Calculated properties

At the r²SCAN level, Dy₄CoCd [F4̄3m] shows a number of electrons in occupied 5d states per Dy atom of 2.3, a Dy 5d-band center vs. E_F (occupied states) of -1.38 eV, a number of electrons in occupied 3d states per Co atom of 8.0, a Co 3d-band center vs. E_F (occupied states) of -1.45 eV, a number of electrons in occupied 4d states per Cd atom of 9.9 and a Cd 4d-band center vs. E_F (occupied states) of -8.91 eV.
At the r²SCAN level, SrScCmO₄ [Cmc2₁] shows a number of electrons in occupied 3d states per Sc atom of 1.3, a mean energy of the filled scandium 3d states measured from the valence band edge of -2.44 eV, a Cm 6d orbital occupancy per atom of 1.2, an ε_6d − E_VBM (Cm, occupied states) of -2.31 eV, a Cm 5f orbital occupancy per atom of 7.1 and an ε_5f − E_VBM (Cm, occupied states) of -1.02 eV.